| crystal | space group | theory | result |
|---|---|---|---|
| CaHfO$_{12}$S$_{3}$ | R3c, #161 | r2SCAN | elastic modulus c$_{11}$ 100 GPa; elastic modulus c$_{12}$ 48.4 GPa; elastic modulus c$_{13}$ 72.3 GPa; elastic modulus c$_{33}$ 81.1 GPa; elastic modulus c$_{44}$ 48.3 GPa; elastic modulus c$_{14}$ -19.2 GPa |
| Cl$_{4}$CrLi$_{2}$ | C2/m, #12 | r2SCAN+U | elastic modulus c$_{11}$ 38.5 GPa; elastic modulus c$_{12}$ 16.8 GPa; elastic modulus c$_{13}$ 10.1 GPa; elastic modulus c$_{22}$ 51.3 GPa; elastic modulus c$_{23}$ 16.9 GPa; elastic modulus c$_{33}$ 48.3 GPa |